Simulation summary

compound; space group; case; method; remark; result
Sr3CuAg2As3; R32; at 6 GPa; PBEsol; -; density of states within about 0.2 eV of the Fermi level 0.193 states/eV per atom
La2Rh3Ni; R-3m; -; r²SCAN; -; "density of states within about 0.2 eV of the Fermi level 0.539 states/eV per atom; Drude plasma energy (mean over directions) 3.346 eV; Drude plasma energy (in the basal plane) 3.418 eV; Drude plasma energy (along c) 3.197 eV; resistivity times mean free path, ρλ (mean over directions) 18.01 10⁻¹⁶ Ω m²; resistivity times mean free path, ρλ (in the basal plane) 17.55 10⁻¹⁶ Ω m²"
Mn2FeSn; P4/mmm; -; LDA; -; "density of states within about 0.2 eV of the Fermi level 0.827 states/eV per atom; mean Fermi velocity 2.286 10⁵ m/s; spin polarisation near the Fermi level 17.05 %; largest spin moment on one atom 1.998 μB"
corundum-type Ti2O3; R-3c; -; PBEsol; -; density of states within about 0.2 eV of the Fermi level 0.555 states/eV per atom
SnGe; P4/nmm; -; BLYP; -; "density of states within about 0.2 eV of the Fermi level 0.542 states/eV per atom; mean Fermi velocity 9.766 10⁵ m/s"
PdCuSb2; P-3m1; on the lattice of PdAuSb2; AM05; -; "density of states within about 0.2 eV of the Fermi level 0.391 states/eV per atom; mean Fermi velocity 7.413 10⁵ m/s"
Sc3TiZn4; P4/mmm; -; SCAN; -; density of states within about 0.2 eV of the Fermi level 0.783 states/eV per atom
YPt2Ge2; I4/mmm; -; WC; -; density of states within about 0.2 eV of the Fermi level 0.538 states/eV per atom
AlAgZn; P-6m2; on the lattice of MgAgZn; PBEsol; -; "density of states within about 0.2 eV of the Fermi level 0.334 states/eV per atom; mean Fermi velocity 9.299 10⁵ m/s"
Ag2AuIn; P4/mmm; -; HISS; -; "density of states within about 0.2 eV of the Fermi level 0.212 states/eV per atom; mean Fermi velocity 15.03 10⁵ m/s; shear modulus (Hill average) 17.93 GPa; Young's modulus (Hill average) 50.70 GPa; elastic constant C11 110.5 GPa; elastic constant C12 106.4 GPa"
Nb3W2Mo; Amm2; -; r²SCAN+D3(BJ); -; density of states within about 0.2 eV of the Fermi level 0.622 states/eV per atom
TaW3Ru2; Cmmm; -; r²SCAN+rVV10; -; density of states within about 0.2 eV of the Fermi level 0.972 states/eV per atom
MgYSn2; P4/mmm; +1.5% shear strain between [001] and [110]; PBEsol; -; "density of states within about 0.2 eV of the Fermi level 0.466 states/eV per atom; mean Fermi velocity 6.905 10⁵ m/s; energy relative to the unstrained cell 0.525 meV/atom; shear stress 0.464 GPa"
Cr3Si; Fm-3m; -1.6% uniaxial strain along [001]; r²SCAN+SOC; doubtful; "density of states within about 0.2 eV of the Fermi level 0.659 states/eV per atom; largest spin moment on one atom 2.167 μB; largest orbital moment on one atom, in size 0.014 μB"
BaLaCuO4; I4mm; -; AM05; -; density of states within about 0.2 eV of the Fermi level 0.274 states/eV per atom
LaAgSi; I4_1md; -1.2% biaxial strain in the (001) plane; PBEsol; -; "density of states within about 0.2 eV of the Fermi level 0.773 states/eV per atom; energy relative to the unstrained cell 2.777 meV/atom; mean in-plane stress, positive in tension -1.751 GPa"
PdNi4Zn5; P4/mmm; -; PBEsol; -; density of states within about 0.2 eV of the Fermi level 0.356 states/eV per atom
Y3ScIr4; P4/mmm; -; PBEsol; -; "density of states within about 0.2 eV of the Fermi level 0.322 states/eV per atom; shear modulus (Hill average) 61.61 GPa; Young's modulus (Hill average) 162.9 GPa; elastic constant C11 233.2 GPa; elastic constant C12 89.60 GPa; elastic constant C13 123.8 GPa"
GaBiS4; Cmmm; -; PBEsol+D3(BJ); -; density of states within about 0.2 eV of the Fermi level 0.578 states/eV per atom
Mg6In2C; P4/mmm; -; PBEsol; doubtful: the average over energy may be far from the value at the Fermi level itself, and can even change the other way; density of states within about 0.2 eV of the Fermi level 0.364 states/eV per atom
TiRhNiAl; F-43m; -; BEEF-vdW; -; "density of states within about 0.2 eV of the Fermi level 0.921 states/eV per atom; mean Fermi velocity 2.638 10⁵ m/s; shear modulus (Hill average) 42.98 GPa; Young's modulus (Hill average) 119.1 GPa; elastic constant C11 189.7 GPa; elastic constant C12 164.6 GPa"
In2AlSb3; Cm; -; r²SCAN; -; density of states within about 0.2 eV of the Fermi level 0.389 states/eV per atom
W3Al4; I4/mmm; on the lattice of W3Si4; r²SCAN; -; density of states within about 0.2 eV of the Fermi level 0.621 states/eV per atom
PdGa; P213; -; PBEsol; doubtful; density of states within about 0.2 eV of the Fermi level 0.252 states/eV per atom